formula  case  method  d$_{min}$(Al-Ru) at the Al solute [Å]  Bader charge of the Al solute [e]  aluminum solute atomic volume from Voronoi analysis [Å³]
hcp-Ru STGB (10-12)[1-210] with Al solute  most stable solute configuration, Γ = 1/0.69 atoms/nm²  DFT-r2SCAN  2.54  2.12  13.0